As measured, CdSe (F-43m) has a band gap of 1.7 eV (sphalerite, 300 K, direct). At the HSE06@PBE level, cubic cadmium selenide [F-43m, #216] shows a computed maximum bandgap in the neighbourhood of the Fermi energy of 1.235 eV and a computed energy gap between occupied and unoccupied states of 1.235 eV.
According to DFT-LDA, K2PtCl4 [P4/mmm] has a computed maximum bandgap in the neighbourhood of the Fermi energy of 1.627 eV and a computed energy gap between occupied and unoccupied states of 1.627 eV.